Zn2Hg2Se3Te [P3m1] by GGA-PBEsol -> G_VRH 18.15 GPa, aggregate Young's modulus Y (VRH) 48.86 GPa, elastic stiffness coefficient c11 75.21 GPa, elastic stiffness coefficient c12 42.07 GPa, elastic stiffness coefficient c13 35.88 GPa, elastic stiffness coefficient c33 99.95 GPa